Computed values

r2SCAN+rVV10 gives C15H13N3OS2 (space group P-1) a C 2p orbital occupancy per atom of 2.7, a DOS-weighted average of E − E_VBM over occupied C 2p states of -5.00 eV, a H 1s orbital occupancy per atom of 0.7, a DOS-weighted average of E − E_VBM over occupied H 1s states of -5.73 eV, an O 2p orbital occupancy per atom of 4.6 and a DOS-weighted average of E − E_VBM over occupied O 2p states of -3.49 eV.